Calculated properties

wurtzite GaN with Sr on 12.5% of the cation sites and Zr on 12.5% of the cation sites, stress-free, one quasi-random Ga36Sr6Zr6N48 cell; DFT (PBEsol) (remark: the same calculation in r2SCAN+rVV10 missed its lab check); ε_∞ perpendicular to c: 6.65; high-frequency relative permittivity ε_∞ along c: 6.80
aluminum monophosphide [F-43m], Sb on P's site at the intrinsic stacking fault on (111), defect charge of 0; r2SCAN (VASP) (remark: not checked against measurements); segregation energy at the site closest to the fault plane (negative = bound): -0.023 eV